First-principles data

[PBE+D3(BJ)] triclinic SSb6Te8 (P-1): unit-cell edge length a = 4.224 Å, lattice parameter b = 10.18 Å, cell length c = 11.17 Å